Q: What does DFT-PBEsol give for Ca4ZnAg [I422]?
A: The density of states within about 0.4 eV of the Fermi level is 0.829 states/eV per atom and the highest zone-centre vibration of the computed cell is 177.7 cm⁻¹.

Q: What does DFT-HSE06 give for Zr8Pt2AgAu [I4/mmm]?
A: The density of states within about 0.4 eV of the Fermi level is 0.465 states/eV per atom and the highest zone-centre vibration of the computed cell is 240.4 cm⁻¹.

Q: What does DFT-PBEsol give for NbCo [P4/mmm]?
A: The density of states within about 0.4 eV of the Fermi level is 1.107 states/eV per atom and the highest zone-centre vibration of the computed cell is 278.7 cm⁻¹.

Q: What does LAK give for Ru3PdAl4 [Im-3m]?
A: The density of states within about 0.4 eV of the Fermi level is 0.514 states/eV per atom.

Task: estimate the DFT-HSE06 result for In4NSbAs2 [Pm].
Answer: density of states within about 0.4 eV of the Fermi level 0.056 states/eV per atom, highest zone-centre vibration of the computed cell 481.0 cm⁻¹ and energy of mixing from In4NAs3 and In4NSb3 in the Pmm2 structure 20.71 meV/atom

Q: What does DFT-PBEsol give for Y6AlGaSe4 [C2/m] (+1.5% isotropic strain within the (001) plane)?
A: The density of states within about 0.4 eV of the Fermi level is 0.283 states/eV per atom, the energy relative to the unstrained cell is 3.523 meV/atom and the mean in-plane stress, positive in tension is 1.527 GPa.

Q: What does DFT (LDA) give for ScAl3AsS3 [Immm]?
A: The density of states within about 0.4 eV of the Fermi level is 0.490 states/eV per atom.

Q: What does DFT-r2SCAN give for Cd2Sn4Se5Te [P3m1]?
A: The density of states within about 0.4 eV of the Fermi level is 0.072 states/eV per atom.